Computed values

According to HSE06, Cu2CdSiS2Se2 [Fmm2, no. 42] (at a pressure of 2 GPa) has a lattice constant a of 7.833 Å, a lattice constant b of 7.908 Å, a lattice constant c of 10.56 Å, a density of 4.970 g/cm³, a mean distance to the nearest neighbour of 2.265 Å and a shortest distance from Cd to its first shell of neighbours of 2.563 Å.
According to HSE06+D3, SiH3Br [Cmc21] (at 4 GPa) has a lattice constant a of 6.521 Å, a lattice constant b of 5.236 Å, a density of 2.685 g/cm³ and a mean distance to the nearest neighbour of 1.619 Å.
At the r2SCAN+D3(BJ) level, Li2ThBr6 [P-31m] shows a lattice constant a of 6.930 Å, a lattice constant c of 6.357 Å, a density of 4.555 g/cm³ and a mean distance to the nearest neighbour of 2.769 Å.
At the r2SCAN level, YNiAuZn [R3m] (+0.75% biaxial strain in the (0001) plane) shows a lattice constant a of 4.309 Å, a lattice constant c of 13.74 Å, a density of 9.245 g/cm³, a mean distance to the nearest neighbour of 2.618 Å, a shortest distance from Ni to its first shell of neighbours of 2.496 Å and a longest distance from Ni to its first shell of neighbours of 3.048 Å.